Simulation summary

With DFT-r2SCAN, we obtain for ZnIn<sub>3</sub>AsTe<sub>4</sub> (P1, No. 1) a calculated bandgap of 1.11 eV. Calculations on La<sub>2</sub>CuZn (R3m, No. 160) with rVV10 yield a density of states within about 0.2 eV of the Fermi energy of 1.104 states/eV per atom, an average Fermi velocity of 2.779 10⁵ m/s, a modulus of rigidity (Hill average) of 19.03 GPa, a VRH-averaged elastic modulus E of 47.25 GPa, an elastic stiffness constant C<sub>11</sub> of 79.08 GPa and an elastic stiffness constant C<sub>12</sub> of 24.80 GPa. Calculations on MgY2Cu (P4mm) with N12 yield a mean atomic volume of 23.7 Å^3/atom. With DFT-r2SCAN, we obtain for AcZn<sub>2</sub>PN<sub>4</sub> (I-42m, No. 121) an a-axis length of 5.306 Å, a c of 7.093 Å, a crystal density of 7.398 g/cc, a mean nearest-neighbour (NN) spacing of 1.890 Å and a mean N NN distance of 1.664 Å. With DFT-r2SCAN, we obtain for Si<sub>3</sub>Ge<sub>3</sub>N<sub>8</sub> (R-3m, No. 166) a crystal density of 5.419 g/cc, a mean nearest-neighbour (NN) spacing of 1.834 Å, an a-axis length of 5.642 Å, a c of 13.81 Å and an average distance from the Si site to its first coordination shell of 1.845 Å. Calculations on Mn<sub>5</sub>Al<sub>3</sub> (Im-3m, No. 229) with PBEsol+DMFT yield a largest lasting magnetic moment of any d shell in the paramagnetic regime of 3.283 Bohr magnetons and an instantaneous d-shell moment (maximum over sites) of 3.510 Bohr magnetons. Calculations on Ir<sub>5</sub>GaAl<sub>4</sub> (P4/mmm, No. 123) with DFT-HSE06 (remark: doubtful: it includes the strain energy of another functional's geometry) yield an E<sub>f</sub> of -1.04 eV/atom. Calculations on MoSiGe (P3<sub>2</sub>12, No. 153) with PET-OMat-S (machine-learned potential) yield a min. optical phonon freq. at Γ (imag. as negative) of 141.9 cm⁻¹.